First-principles data

[ωB97X-D3(BJ)] gas-phase ligand exchange via proton transfer Ta(CH3)3Cl2 + CH3C(O)OH → Ta(CH3C(O)O)(CH3)2Cl2 + CH4: activation entropy ΔS‡ at 298 K and 1 bar for the singlet pathway from isolated reactants = -200.9 J/(mol K), ZPE contribution to ΔH‡ relative to the separated reactants on the singlet surface = 0.5 kJ/mol
[ωB97X-D3(BJ)] gas-phase reaction SiH2I2 + CH3SH → SiH2ISCH3 + HI: activation entropy ΔS‡ at 298 K and 1 bar for the singlet pathway from isolated reactants = -166.6 J/(mol K), ZPE contribution to ΔH‡ relative to the separated reactants on the singlet surface = 1.2 kJ/mol
[ωB97X-D3(BJ)] gas-phase reaction RuF5 + CH3CH2OH → Ru(CH3CH2O)F4 + HF: TS entropy relative to separated reactants at 298 K and 1 bar, quartet path = -174.4 J/(mol K), ZPE contribution to the activation enthalpy ΔH‡ from separated reactants, quartet path = -1.2 kJ/mol
[ωB97X-D3(BJ)] gas-phase oxidative addition RhCp + HF → RhHCpF: ΔS‡(298 K, 1 bar) from separated reactants on the triplet surface = -107.0 J/(mol K), zero-point vibrational energy (ZPVE) contribution to the enthalpy of activation from the isolated reactants on the triplet surface = -5.3 kJ/mol
[ωB97X-D3(BJ)] gas-phase reaction Rh(CH3O)F5 + CH3OH → Rh(CH3O)2F4 + HF (remark: spin-contaminated; a ground state's spin is unsure): TS entropy relative to separated reactants at 298 K and 1 bar, quartet path = -131.0 J/(mol K), ZPE contribution to the activation enthalpy ΔH‡ from separated reactants, quartet path = -10.1 kJ/mol
[ωB97X-D3(BJ)] gas-phase oxidative addition Ru(Me-amd)2(CO) + Si2H6 → Ru(Me-amd)2(SiH3)2(CO), Me-amd: N,N'-dimethylacetamidinate: activation entropy ΔS‡ at 298 K and 1 bar for the singlet pathway from isolated reactants = -189.0 J/(mol K), ZPE contribution to ΔH‡ relative to the separated reactants on the singlet surface = 9.1 kJ/mol
[ωB97X-D3(BJ)] the gas-phase oxidative addition PtCl2(CO) + PH3 → PtH(PH2)Cl2(CO): activation entropy ΔS‡ at 298 K and 1 bar for the singlet pathway from isolated reactants = -151.0 J/(mol K), ZPE contribution to ΔH‡ relative to the separated reactants on the singlet surface = 3.9 kJ/mol
[ωB97X-D3(BJ)] the gas-phase protolysis Hf(OH)2Cl2 + H2O → Hf(OH)3Cl + HCl: activation entropy ΔS‡ at 298 K and 1 bar for the singlet pathway from isolated reactants = -142.3 J/(mol K), ZPE contribution to ΔH‡ relative to the separated reactants on the singlet surface = -5.6 kJ/mol